Task: estimate the PBEsol on HSE06 geometries result for a complex of a niobium substitutional on hafnium and an yttrium substitutional on hafnium in monoclinic hafnium dioxide (charge +1, spin 1/2, about C1 symmetry, nucleus: Nb with 7 O at 1.88 to 2.24 Å, part of the defect, 3.71 Å from the atom with the most spin) (remark: transition-metal guests' couplings missed their lab check).
Answer: isotropic hyperfine parameter a(⁹³Nb) -3.04 MHz and anisotropic hyperfine constant b of ⁹³Nb (A∥ = a + 2b) 0.19 MHz

Task: estimate the DD-PBE0 on HSE06 geometries result for a complex of a fluorine substitutional on oxygen and a niobium substitutional on zirconium in baddeleyite (zirconium oxide) (charge +1, spin 1/2, on the O site with 3 Zr at a mean 2.09 Å, about C1 symmetry, nucleus: Nb with 6 O at 1.99 to 2.22 Å and 1 F at 2.23 Å, part of the defect and with the most spin) (remark: transition-metal guests' couplings missed their lab check; much of the isotropic part may be the PAW potential's error; the PAW potential put a test molecule's isotropic part far off; the orbital term is left out, and may be large).
Answer: isotropic hyperfine parameter a(⁹³Nb) -265 MHz